Calculated properties

H-Si(110) with one Si-H bond on each topmost Si atom, recoil ejection of H from the surface, T = 0 K, cell area A = 1.25 nm², outward recoil ⊥ surface, outermost H bound to 1 surface Si by r2SCAN (remark: Bader's method divides the host's own bonds unreliably) → mean Bader charge of the Si bonded to it (before the kick) 0.54 e